First-principles data

When LaInGe (C2/m) is calculated with DFT (PBEsol), the longitudinal acoustic velocity (polycrystalline average) is 3.875 km/s, the speed of sound (shear waves, polycrystal) is 2.161 km/s and the θD^el is 245.6 K.

When ordered Mg₀.₂₅Cd₀.₂₅Zn₀.₅S (Cm) is calculated with HSEsol, the longitudinal acoustic velocity (polycrystalline average) is 5.243 km/s, the speed of sound (shear waves, polycrystal) is 2.593 km/s and the θD^el is 312.8 K.

When InAl2P2N (Imm2) is calculated with DFT (PBEsol), the longitudinal acoustic velocity (polycrystalline average) is 6.659 km/s, the speed of sound (shear waves, polycrystal) is 3.625 km/s and the θD^el is 457.8 K.

We ran PET-OMat-S (machine-learned potential) on SrScIr4 (F-43m) and found that its longitudinal acoustic velocity (polycrystalline average) is 4.155 km/s, its speed of sound (shear waves, polycrystal) is 1.838 km/s and its θD^el is 235.1 K.

We ran r2SCAN meta-GGA on Ca₃MgPAsI₂ (Pm) and found that its longitudinal acoustic velocity (polycrystalline average) is 4.087 km/s, its speed of sound (shear waves, polycrystal) is 2.385 km/s and its θD^el is 254.8 K.

We ran DFT (PBEsol) on BaCaAgBi (F4̄3m) and found that its longitudinal acoustic velocity (polycrystalline average) is 2.969 km/s, its speed of sound (shear waves, polycrystal) is 1.588 km/s and its θD^el is 167.8 K.

We ran PET-OMat-S (machine-learned potential) on ZrRuIrAl (F4̄3m) and found that its longitudinal acoustic velocity (polycrystalline average) is 5.576 km/s, its speed of sound (shear waves, polycrystal) is 3.067 km/s and its θD^el is 406.2 K.

We ran DFT (PBEsol) on zinc-blende InSb and found that its longitudinal acoustic velocity (polycrystalline average) is 3.511 km/s, its speed of sound (shear waves, polycrystal) is 1.900 km/s and its θD^el is 193.6 K. Measurements on it find a longitudinal speed of sound of 3.4 km/s, a transverse speed of sound of 1.91 km/s (293 K) and a Debye temperature of 200 K (calorimetric, limit at 0 K).

We ran DFT (PBEsol) on In₆P₅As (C222) and found that its longitudinal acoustic velocity (polycrystalline average) is 4.653 km/s, its speed of sound (shear waves, polycrystal) is 2.521 km/s and its θD^el is 283.3 K.

We ran DFT (PBEsol) on V2Cr2Mo (Amm2) and found that its longitudinal acoustic velocity (polycrystalline average) is 6.805 km/s, its speed of sound (shear waves, polycrystal) is 3.393 km/s and its θD^el is 486.7 K.

When Mn₂FeGe (F4̄3m) is calculated with MACE-MPA-0 (machine-learned potential), the longitudinal acoustic velocity (polycrystalline average) is 5.264 km/s, the speed of sound (shear waves, polycrystal) is 2.903 km/s and the θD^el is 422.6 K.

We ran DFT (PBEsol) on Mg2NbPd2Au (I4/mmm) and found that its longitudinal acoustic velocity (polycrystalline average) is 4.667 km/s, its speed of sound (shear waves, polycrystal) is 2.492 km/s and its θD^el is 329.0 K.

When TiFe₄Au (F4̄3m) is calculated with MACE-MPA-0 (machine-learned potential), the longitudinal acoustic velocity (polycrystalline average) is 5.038 km/s, the speed of sound (shear waves, polycrystal) is 2.743 km/s and the θD^el is 384.2 K.

We ran r2SCAN meta-GGA on ordered Mg₀.₄Cd₀.₆Se₀.₄S₀.₆ (Cm) and found that its longitudinal acoustic velocity (polycrystalline average) is 4.372 km/s, its speed of sound (shear waves, polycrystal) is 2.055 km/s and its θD^el is 233.7 K.

When NaAu₃TiS₄ (P4̄3m) is calculated with PET-MAD-S 1.6 (machine-learned potential), the longitudinal acoustic velocity (polycrystalline average) is 3.534 km/s, the speed of sound (shear waves, polycrystal) is 1.708 km/s and the θD^el is 201.1 K.

When Rb₂NaCdF₆ (Fm3̄m) is calculated with PET-MAD-S 1.6 (machine-learned potential), the longitudinal acoustic velocity (polycrystalline average) is 3.967 km/s, the speed of sound (shear waves, polycrystal) is 2.221 km/s and the θD^el is 290.0 K.